First-principles data

Within DFT-PBEsol, In3Ga3N4As2 [No. 8] (ε_biax = +3% in the (001) plane) is found to have a distance from gallium to the furthest atom in its first coordination sphere of 2.961 Å and a relative change in the (001) interplanar spacing of -1.785 %.
Within DFT-PBEsol, Ga3Al5N3As5 [No. 8] (ε_biax = +0.5% in the (100) plane) is found to have a distance from gallium to the furthest atom in its first coordination sphere of 2.625 Å and a relative change in the (100) interplanar spacing of -0.398 %.
Within DFT-PBE, ScGa2AlO6 (scandium gallium aluminum oxide) [No. 8] (ε_biax = +0.75% in the (100) plane) is found to have a distance from gallium to the furthest atom in its first coordination sphere of 1.998 Å and a relative change in the (100) interplanar spacing of -0.638 %.
InGaAsSb [Pmm2] (-1.2% biaxial strain in the (001) plane) was studied in DFT-PBE, where its distance from gallium to the furthest atom in its first coordination sphere equals 2.668 Å and its relative change in the (001) interplanar spacing equals 1.112 %.
ordered Ga0.125Al0.875P [No. 6] (uniaxial strain ∥ [010]: +1%) was studied in DFT-r2SCAN, where its distance from gallium to the furthest atom in its first coordination sphere equals 2.377 Å and its average Poisson strain equals -0.243 %.
InGa3Al2N6 (indium gallium aluminum nitride) [No. 8] (ε_biax = +3% in the (010) plane) was studied in DFT-PBEsol, where its distance from gallium to the furthest atom in its first coordination sphere equals 2.035 Å and its relative change in the (010) interplanar spacing equals -1.716 %.
Within DFT-PBEsol, Ga2BP3 [No. 44] (ε_biax = +3% in the (001) plane) is found to have a distance from gallium to the furthest atom in its first coordination sphere of 2.382 Å and a relative change in the (001) interplanar spacing of -2.249 %.
ScGaGeSiO7 [P1] (-2% biaxial strain in the (001) plane) was studied in DFT-r2SCAN, where its distance from gallium to the furthest atom in its first coordination sphere equals 2.029 Å and its relative change in the (001) interplanar spacing equals 1.702 %.